AbA AbA-stacked MoSe₂ bilayer at 0° twist, +2% equibiaxial strain, bottom-up stacking notation, uppercase anions | HSE06-D3(BJ) on r2SCAN+rVV10 geometries (remark: not checked against measurements; sensitive to the layer spacing, which this method didn't relax) | total energy minus that of the AbA BcB stacking sequence: 143.78 meV per unit cell
Al(CH₂CHCH₂)(N(CH₃)₂)2 surface species on (110)-oriented, Al/Co-terminated CoAl | rev-vdW-DF2 (remark: the program warned about an electronic state) | adsorption zero-point energy difference, adsorbed minus free state: 0.01 eV | q_ads (Bader): -0.70 e | adsorption-induced work function change at a coverage of one adsorbate per 1.6 nm²: -0.91 eV | ω_max of the adsorbate (harmonic): 3008 cm⁻¹
the gas-phase dissociative ionization e⁻ + FeBr(CO)3 → Fe(CO)3 + Br⁺ + 2 e⁻ | B2GP-PLYP-D3(BJ)//ωB97X-D3(BJ) (remark: not checked against measurements; a ground state's spin is unsure; spin-contaminated) | thermodynamic energy threshold E_thr at 0 K: 14.76 eV
amorphous SiO₂ on an amorphous InGaZnO₄ substrate (structural model 2), Ga atom (bonded to 5 O at 1.83 to 2.06 Å; 4.8 Å into the amorphous InGaZnO4 from the interface) in a stack | PBEsol ΔSCF on HSE06 geometries (remark: atoms' shifts narrowly missed their lab check; one small model of the interface) | ΔBE(Ga 2p) vs. the amorphous InGaZnO₄ interior mean: 0.17 eV | initial-state Ga 2p core-level shift with respect to the average line position inside the a-InGaZnO₄: 0.16 eV | final-state contribution to the Ga 2p core-level shift relative to the mean line inside the amorphous InGaZnO₄: 0.01 eV
GeSi3 (P-4m2), interstitial Co, an ordered alloy, in the growth that favours it most, with chemical potentials relative to the elements of -1.23 eV for Co | r2SCAN with HSE06 band edges (remark: a lower state may be missing; not checked against measurements) | defect formation energy of the +1 charge state for EF at the valence band edge: 2.13 eV | defect formation energy of the 0 charge state for EF at the valence band edge: 2.90 eV | defect formation energy of the -1 charge state for EF at the valence band edge: 3.85 eV | formation energy with the Fermi level at midgap: 2.60 eV
kotulskite (PdTe) (P6₃/mmc), DFT-r2SCAN optimised crystal structure | r2SCAN+SOC + Boltzmann transport with a constant relaxation time (remark: the same calculation in r2SCAN missed its lab check on Hall coefficients for a constant mean free path; the mean Hall coefficient's sign depends on the scattering that is assumed) | ordinary low-field Hall coefficient RH for B ∥ a at 295 K (negative for electrons): 2.10 ×10⁻¹⁰ m³/C | normal Hall coefficient at 295 K in a weak magnetic field parallel to c (negative for n-type conduction): -1.64 ×10⁻¹⁰ m³/C | directional mean of the ordinary Hall coefficient for ωcτ ≪ 1 at 295 K (RH < 0 for electrons): 0.850 ×10⁻¹⁰ m³/C
low-density a-InGaZnO₄ (ρ = 4.75 g/cm³), Zn atom (bonded to 4 O at 1.91 to 2.11 Å), quenched sample no. 7, free of defects | r2SCAN with semicore states (remark: such values missed their lab check; a learned potential made the glass) | ⁶⁷Zn quadrupolar coupling constant C_Q: 21.6 MHz
otherwise H-terminated Si(001)-2×1, band of the wag of SiH2 bonded to Cl and Ge (one mode per cell) at the reacting site after the step SiH2Cl2(g) → SiH2Cl* + Cl* (at neighbouring atoms of two dimers in one row (bare Ge and bare Ge)), 2.4 nm² supercell | PBEsol (remark: not checked against measurements; the product may have lower forms) | IIR per cell (E ⊥ surface): 80 km/mol